Calculated properties

Formula, Case, Theory, Result
transition state of the gas-phase ligand exchange Ti(CH3)CpCl2 + Al(CH3)3 → Ti(CH3)2CpCl + Al(CH3)2Cl, "singlet path, step 2 of 2", ωB97X-D3(BJ), Al–Cl separation for the bond created by the reaction 2.15 angstrom; Mayer bond order (MBO) of the Al–Cl bond created during the reaction 1.00
an intermediate of the gas-phase ligand exchange Ta(CH3)Cl4 + Al(CH3)3 → Ta(CH3)2Cl3 + Al(CH3)2Cl, "singlet, with both the old and the new bonds", ωB97X-D3(BJ), Al–Cl separation for the bond created by the reaction 2.23 angstrom; Mayer bond order (MBO) of the Al–Cl bond created during the reaction 0.69
the reactant complex of the gas-phase ligand exchange TaH3Cl2 + AlH3 → TaH4Cl + AlH2Cl, singlet, ωB97X-D3(BJ), Al–Cl separation for the bond created by the reaction 4.29 angstrom; Mayer bond order (MBO) of the Al–Cl bond created during the reaction 0.00
the gas-phase protolysis Al(CH3CH(CH3)O)(CH3)Cl + HCl → Al(CH3CH(CH3)O)Cl2 + CH4, -, ωB97X-D3(BJ), "Al-Cl distance (new bond, first product) 2.07 angstrom; MBO(Al–Cl) for the new bond in the first product 1.24; Hirshfeld charge of Al in the first product 0.59 e; new H–C bond length in the second product 1.10 angstrom; Mayer bond order between the newly bonded H and C atoms in the second product 1.00"